DFT results

Crystal; System; Functional; Remark; ΔE_ads (negative means binding) [eV]
AlMe2(OiPr) adsorbed on hydroxylated anatase TiO2(001), with 4.7 terminal OH per nm²; molecular adsorption, coverage 0.78 nm⁻²; ωB97M-V//r2SCAN+rVV10; "not checked against measurements; the real surface's reconstruction is left out; counts from the monomer, though the vapour can be largely dimers"; -2.39
HfCl₄ adsorbate on α-quartz SiO₂(0001) with 9.7 F atoms nm⁻²; molecular adsorption, coverage 0.70 nm⁻²; CCSD(T)-corrected RPA+rSE//r2SCAN+rVV10; not checked against measurements; -0.38